Simulation summary

According to r2SCAN meta-GGA, orthorhombic MnFeNi6 intermetallic (space group No. 65) has a net spin moment of 1.36 Bohr magnetons per atom. According to GGA-PBE, TiNb3C2N2 (space group P3m1) has a calculated bandgap of 0.00 eV. At the DFT-LDA level, trigonal BGaN3Sc (space group No. 156) shows a mean atomic volume of 10.2 A^3/atom. At the GGA-PBEsol level, orthorhombic Sc3Y2N5 (scandium yttrium nitride) (space group No. 71) (remark: without LO-TO splitting) shows a maximum zone-center phonon frequency (no LO-TO splitting) of 611 1/cm. At the DFT-LDA level, antifluorite potassium telluride shows a calculated smallest direct gap of 2.259 eV. At the GGA-PBE level, rhombohedral Hf3Ti2N5 (hafnium titanium nitride) (space group No. 166) (-1% [0001] uniaxial strain) shows a mean ε_trans of 0.297 %. According to HSE06@PBE, tetragonal Br5Ge2K (space group No. 140) has a calculated smallest direct gap of 3.056 eV. At the r2SCAN meta-GGA level, monoclinic Li7Mn4RhO12 (lithium manganese rhodium oxide) (space group No. 5) shows a net spin moment of 0.58 Bohr magnetons per atom. At the GGA-PBE level, orthorhombic InSn5 intermetallic (space group No. 22) (+2% biaxial strain in (001), no Poisson relaxation) shows a mean density of states in a window of roughly ±0.2 eV centred on EF of 0.534 states/eV per atom, an E_strain of 6.821 meV per atom and an average in-plane stress (σxx + σyy)/2 (tensile > 0) of 1.821 GPa. According to optB88-vdW, hexagonal TaReSe4 (tantalum rhenium selenide) (space group No. 187) has a mean density of states in a window of roughly ±0.2 eV centred on EF of 0.764 states/eV per atom. At the GGA-PBEsol level, ZrTiGe2 (space group Pmma) (+1.5% shear strain between [010] and [001]) shows a ⟨dNN⟩ of 2.694 angstrom, a d_min(Ge–first shell) of 2.694 angstrom and a d_max from Ge to its first coordination shell of 3.069 angstrom. At the GGA-PBEsol level, a sheet of CrTaSe4 shows a mean density of states in a window of roughly ±0.2 eV centred on EF of 0.387 states/eV per atom, a spin polarisation near the Fermi level of 12.51 % and a largest local spin magnetic moment μ_spin of 2.493 μB.